Crystal; Symmetry; System; Theory; Result
A15 Cr3Ge; -; +2% biaxial strain in the (001) plane, other dimensions held; DFT (PBE); "nearest-neighbor distance averaged over all atoms 2.382 Å; min. Cr–1NN distance 2.292 Å; maximum distance from Cr to its first-shell neighbors 2.856 Å"
As4In6PSb; R3, rhombohedral; +1% uniaxial strain along [1-100], other dimensions held; DFT (PBE); "nearest-neighbor distance averaged over all atoms 2.665 Å; min. As–1NN distance 2.684 Å; maximum distance from As to its first-shell neighbors 2.715 Å"
2H-AgNiO2; P63/mmc; on the lattice of AuNiO2; DFT (PBEsol); "nearest-neighbor distance averaged over all atoms 1.969 Å; mean distance d_avg of the 2 nearest atoms from the Ag site 2.076 Å"
SiGe2N4; P21/m; +6.75% shear strain between [001] and [010]; DFT (PBEsol); "nearest-neighbor distance averaged over all atoms 1.783 Å; min. N–1NN distance 1.737 Å; maximum distance from N to its first-shell neighbors 1.867 Å"